First-principles data

r2SCAN+rVV10 predicts that monoclinic Cs₂RbLaBr₆ [P2₁/c] has an energy above hull of 38 meV/atom, a cohesive energy of 3.69 eV/atom and a density of 3.81 g/cm³.

r2SCAN+rVV10 predicts that orthorhombic TiNiBi [Pmma] has a unscreened plasma energy of free electrons of 4.42 eV, a least unscreened plasma energy over polarisations of 1.46 eV, a lowest plasmon of 15.31 eV, a sunlight absorbed by an opaque piece of 42 %, a daylight through a 10 nm film of 22 % and a width of hyperbolic range of 0.13 eV.

DFT (r2SCAN) gives tetragonal Rh₉Ir₂Pt [P4/mmm] a colour CIELAB (L*) of 92, a colour CIELAB (a*) of -1, a colour CIELAB (b*) of 3 and a colour CIELAB (C*) of 3.

DFT (r2SCAN) gives tetragonal V₂CrRu [P4/mmm] a plasma frequency of 4.50 eV, a rms Fermi velocity of 4.25 ×10⁵ m/s, a resistivity times mean free path of 12.1 ×10⁻¹⁶ Ω m², a lowest plasma frequency of 4.06 eV, a highest plasma frequency of 4.71 eV and a resistivity times mean free path along best axis of 11.1 ×10⁻¹⁶ Ω m².

r2SCAN+U gives monoclinic Ca₂TaWO₆ [P2₁/c] a shear modulus of 84.0 GPa, a Young's modulus of 218 GPa, a Poisson ratio of 0.30, a density of 7.32 g/cm³, a hydrostatic bulk modulus of 177 GPa and a universal anisotropy index of 0.64.

DFT (r2SCAN) gives orthorhombic Cu₂AgAu₈ [Cmmm] an interband ε2 (3 eV) of 7.9 and an interband ε2 (5 eV) of 4.4.

DFT (r2SCAN) gives orthorhombic CeEuB₈ [Cmmm] a plasma frequency of 1.47 eV, a rms Fermi velocity of 1.71 ×10⁵ m/s, a resistivity times mean free path of 43.0 ×10⁻¹⁶ Ω m², a lowest plasma frequency of 1.18 eV, a highest plasma frequency of 1.91 eV and a resistivity times mean free path along best axis of 27.4 ×10⁻¹⁶ Ω m².

DFT (r2SCAN) gives tetragonal SrNiGeSi₂ [I4mm] a field gradient Vzz (Sr) of 1.57 ×10²¹ V/m², a field gradient's asymmetry (Sr) of 0.00, a quadrupole coupling size (Sr) of 11.5 MHz, a highest NQR line (Sr) of 1.92 MHz, a field gradient Vzz (Ni) of -1.33 ×10²¹ V/m² and a field gradient's asymmetry (Ni) of 0.00.